First-principles data

Calculations on the (010) surface of ZnAlAsS (space group Pca21) with r2SCAN yield a surface energy σ of 0.37 J/m^2.
With r2SCAN, we obtain for the (100) surface of MgAl2O4 spinel (space group Fd-3m) (another cut) (remark: may be polar) a surface energy σ of 2.47 J/m^2. Experiment gives MgAl2O4 (spinel, Fd-3m) a mean surface energy of 1.8 J/m² (surface enthalpy, average over faces, derived indirectly, oxide melt solution calorimetry).
With r2SCAN, we obtain for the (131) surface of SrCu4Si2 (space group Cmmm) a surface energy σ of 1.16 J/m^2.
With r²SCAN+rVV10, we obtain for a (0001)-oriented Ba2 Cu1 Pd1 surface (space group R3m, rhombohedral) a surface energy σ of 0.28 J/m^2.
With r²SCAN+U+rVV10, we obtain for the (10-13) surface of TlMn2Cl6 (space group P-31m) (remark: perhaps lowered by a distortion) a surface energy σ of 0.27 J/m^2.
Calculations on a (11-22)-oriented Ca1 F6 Ni2 surface (space group P-31m, trigonal) with r²SCAN+U yield a surface energy σ of 0.77 J/m^2.
Calculations on a (111)-oriented Hf1 Mo1 Zn4 surface (space group F-43m, cubic) with r2SCAN yield a surface energy σ of 1.89 J/m^2.
Calculations on the (100) surface of cubic GeTe (space group Fm-3m) with r²SCAN+rVV10 yield a surface energy σ of 0.36 J/m^2.